DFT results

Task: estimate the transition-state theory on optB88-vdW//r²SCAN+rVV10 result for the reaction O-H* + HfCp(NMe2)3 → O-Hf(C5H5)(NMe2)2* + HNMe2 (HfCp(NMe2)3 = (cyclopentadienyl)tris(dimethylamido)hafnium) at a full inhibitor layer of pivalic acid (bound by tBuCOOH + OH* → C5H9O2* + H2O; 2.8 per nm²) on amorphous SiO2 with 4.1 OH per nm² (1.45 nm² cell, gas at 10 Pa) (remark: not checked against measurements; a spectator ligand has slipped on or left its metal; one patch of a glass that a learned potential made; the slab has a lower form; with estimated vibrations).
Answer: activation energy of the reaction from the adsorbed state, from the local Arrhenius slope at 250 °C 1.42 eV, common logarithm of the forward reaction rate coefficient (per second, from the adsorbed state) at 250 °C -4.5, log10 of the reverse rate constant in s⁻¹ at 250 °C 10.0 and log10 of the reactive sticking coefficient at 250 °C -12.5